Q: What does ωB97X-D3(BJ) give for gaseous Ti(MeCp)Br3⁻ (doublet, anion of: tribromo(methylcyclopentadienyl)titanium)?
A: The smallest Br-Ti-MeCp angle is 113 degrees and the largest Br-Ti-MeCp angle is 119 degrees.